1. In3AlAs4 in P-43m, Ti on Al's site, an ordered alloy: r²SCAN+rVV10 distance from the Ti atom to its nearest neighbour, As (charge 0) 2.53 Å, displacement of the Ti atom from the lattice site (charge 0) 0.01 Å
2. zinc-blende GaAs in F-43m, Ti on Ga's site: r2SCAN distance from the Ti atom to its nearest neighbour, As (charge +1) 2.48 Å, displacement of the Ti atom from the lattice site (charge +1) 0.10 Å, distance from the Ti atom to its nearest neighbour, As (charge 0) 2.50 Å, displacement of the Ti atom from the lattice site (charge 0) 0.10 Å, distance from the Ti atom to its nearest neighbour, As (charge -1) 2.50 Å, displacement of the Ti atom from the lattice site (charge -1) 0.03 Å